With HSE06, we obtain for a (112)-oriented monoclinic Ge$_{5}$Si$_{11}$ surface (Cm, No. 8) (terminated by Ge$_{3}$Si$_{5}$ over Ge$_{2}$Si$_{6}$, from the bulk band edges) an E$_{vac}$ − E$_{CBM}$ of 4.00 eV.
Calculations on a (111)-oriented half-Heusler HfPdSn surface (F$\bar{4}$3m, No. 216) (terminated by Sn over Pd, from the bulk band edges) with r²SCAN yield a VBM depth below vacuum of 4.34 eV.
With r²SCAN with HSE06 band edges, we obtain for substitutional Si on the P site (SiP) in monoclinic RhSbP (P2$_{1}$/c, No. 14) (under the most favorable growth conditions for the defect) a ΔE$_{f}$(q = 0) with the Fermi energy at the VBM of 1.08 eV and a ΔE$_{f}$(q = -1) with the Fermi energy at the VBM of 1.08 eV.
Calculations on the bismuth vacancy in Bi2CuSbO6 (P2_1/c, no. 14) with r²SCAN with HSE06 band edges (remark: further charges may be stable) yield an unpaired-spin count for q = -2 of 1 and an unpaired-spin count for q = -3 of 0.00.
With HSE06, we obtain for O vacancy in LaSb3O9 (Cmcm) (site 16h at 0.2 0.11 0.1) (remark: further charges may be stable) a (0/2+) defect level above the top of the valence band of 2.36 eV and a (0/2+) defect level below the bottom of the conduction band of 1.16 eV.
Calculations on a (0001)-oriented NiAs-type cobalt(II) selenide surface (P6$_{3}$/mmc, No. 194) (terminated by a half layer of Se over Co) with r²SCAN yield a direction-averaged surface stress (tensile positive) of 0.8 N/m.
With r²SCAN, we obtain for a (100)-oriented orthorhombic Rh$_{5}$Al$_{6}$ surface (Immm, No. 71) (terminated by Rh$_{5}$Al$_{6}$ over Rh$_{5}$Al$_{6}$) a change in distance of the outermost Rh atoms from the slab midplane on relaxation of -0.09 Å.
Calculations on a (001)-oriented orthorhombic CsMn$_{2}$V$_{2}$O$_{7}$Cl surface (Pma2, No. 28) (terminated by Cs over 2 O, from the bulk band edges) with r²SCAN+U yield an E$_{vac}$ − E$_{CBM}$ of 1.26 eV.
Calculations on a Ti vacancy defect (VTi) in monoclinic Pb$_{3}$ZrTi$_{2}$O$_{9}$ (Cm, No. 8) (position 2a, x/a = 0.65, y/b = 0, z/c = 0.17) with r²SCAN with HSE06 band edges (remark: further charges may be stable) yield a (0/+) defect level above the top of the valence band of 0.29 eV, a (0/+) defect level below the bottom of the conduction band of 3.09 eV, a (4-/0) defect level above the top of the valence band of 0.55 eV and a (4-/0) defect level below the bottom of the conduction band of 2.84 eV.
With r²SCAN with HSE06 band edges, we obtain for a H interstitial ($\mathrm{H_{i}}$) in hexagonal BaGeTeO$_{6}$ (P$\bar{6}$c2, No. 188) (remark: further charges may be stable) a (-/+) defect level above the top of the valence band of 4.03 eV and a (-/+) defect level below the bottom of the conduction band of 0.92 eV.
With r²SCAN with HSE06 band edges, we obtain for a B vacancy defect (VB) in monoclinic boron carbide (Cm, No. 8) (position 2a, x/a = 0.69, y/b = 0, z/c = 0.81) (remark: further charges may be stable) an emission FWHM at 300 K for electron capture in charge state 0 of 0.43 eV.
With r²SCAN with HSE06 band edges, we obtain for substitutional Cl on the O site (ClO) in cubic Hf$_{3}$GeO$_{8}$ (P$\bar{4}$3m, No. 215) (4e position (0.2, 0.2, 0.2), grown under conditions most conducive to this defect) (remark: further charges may be stable) a defect formation energy at mid-gap of 2.48 eV.